Calculated properties

[HSE06-D3(BJ)//r2SCAN+rVV10 with a CCSD(T) cluster correction] bare α-quartz SiO2(0001), closed by siloxane bridges, etch step (*O)SiF3 + HCl(g) → *OH + SiClF3(g) (HCl breaking the last Si-O back bond; once the site has reacted with 3 HF), 1.44 nm² cell (remark: not checked against measurements): E_ads = E(surface + reactant) − E(surface) − E(reactant) = -0.23 eV, energy of reaction for infinitely separated reactants and products = 0.46 eV, adsorbed product complex energy with respect to the isolated reactants = 0.12 eV, desorption energy of the gas-phase product = 0.34 eV
[rev-vdW-DF2//r2SCAN+rVV10] (0001) surface of β-Si3N4 covered with NH2 (6.0 nm⁻²) and NH (6.0 nm⁻²), reaction N-H* + Al(OiPr)3 → N-Al(OiPr)2* + iPrOH (first ligand exchange), 1.50 nm² supercell (remark: not checked against measurements): E(pre-reaction complex) − E(surface) − E(gas-phase reactant) = -2.13 eV, energy of reaction ΔEr (reactants and products both separated) = 0.01 eV, overall reaction energy at the most favourable site found (isolated reactants → isolated products) = -1.07 eV, reaction energy ΔE from non-interacting reactants to adsorbed products, desorption not included = -1.40 eV, gaseous product desorption energy = 1.41 eV
[r2SCAN+rVV10] H-passivated Ge(100)-(2×1), each dimer atom bonded to one H, reaction Ge-H* + GaMe3 → Ge-GaMe2* + CH4 (ligand exchange on a hydrogen-ended surface), 1.28 nm² surface cell (remark: not checked against measurements): adsorption energy before reaction, E(adsorbed) − E(separated) = -0.52 eV, E_rxn (separated products vs. separated reactants) = -1.13 eV, product-complex energy relative to the separated reactants (products adsorbed, not yet desorbed) = -1.30 eV, product desorption energy = 0.16 eV
[HSE06-D3(BJ)//r2SCAN+rVV10 with a ωB97M-V cluster correction] bromine-passivated Si(100)-2×1 surface with one bromine atom on each dimer atom, etch step (*Si)2(*SiBr)SiBr + HF(g) → (*Si)2SiBrF + *SiHBr (HF breaking the Si-Si dimer bond), 1.18 nm² surface cell (remark: not checked against measurements): E_ads = E(surface + reactant) − E(surface) − E(reactant) = -0.13 eV, product energy relative to the separated reactants = -0.31 eV